MoNb₂W₃ (P3m1) | GGA-PBEsol (remark: doubtful: it includes the strain energy of another functional's geometry) | mixing energy relative to NbMo₂ and NbW₂ in the P3̄m1 structure: 0.072 meV/atom